Calculated properties

## wurtzite-derived Mg<sub>2</sub>SbN<sub>3</sub> (Cmc2<sub>1</sub>, #36)
r2SCAN meta-GGA results
lattice thermal conductivity along the most conductive direction at 300 K (BTE, r2SCAN): 47.84 W/mK

## K<sub>4</sub>HgP<sub>2</sub> (R-3m, #166)
r2SCAN+rVV10 results
lattice thermal conductivity along the most conductive direction at 300 K (BTE, r2SCAN): 1.48 W/mK

## Mg2InPN4 (Pmn21)
r2SCAN meta-GGA results
lattice thermal conductivity along the most conductive direction at 300 K (BTE, r2SCAN): 33.42 W/mK

## Cd<sub>3</sub>Se<sub>2</sub>S (Cc, #9)
r2SCAN+rVV10 results
lattice thermal conductivity along the most conductive direction at 300 K (BTE, r2SCAN): 5.30 W/mK

## pyrite-type MgO<sub>2</sub>
r2SCAN meta-GGA results
lattice thermal conductivity along the most conductive direction at 300 K (BTE, r2SCAN): 39.42 W/mK
r2SCAN isotope effect P = (κ<sub>pure</sub> − κ<sub>nat</sub>)/κ<sub>nat</sub> on the lattice thermal conductivity at 300 K: 6.45 %

## CdGaON (Pca21)
r2SCAN meta-GGA results
lattice thermal conductivity along the most conductive direction at 300 K (BTE, r2SCAN): 16.88 W/mK

## Bi3Mo2SbO12 (P1)
r2SCAN meta-GGA results
lattice thermal conductivity along the most conductive direction at 300 K (BTE, r2SCAN): 1.76 W/mK